HSE06 run on gallium dangling bond back-bonded to three arsenic atoms near the interface of HfO2 with the (110) surface of GaAs, 0.9 Å deep in GaAs from interface 2, the bottom (110) face of GaAs in contact with HfO2 (remark: one site in one model; this method failed its lab check on Si and SiC) finished: defect transition level (+1/0) above E_V of GaAs = 1.12 eV, E_CBM(GaAs) − ε(+1/0) = 0.13 eV, defect level (+1/0) above E_V of a-HfO2 = 4.23 eV, thermodynamic transition level (+1/0), energy below the conduction band minimum of amorphous HfO2 = 1.33 eV, defect transition level (0/-1) above E_V of GaAs = 1.14 eV, E_CBM(GaAs) − ε(0/-1) = 0.11 eV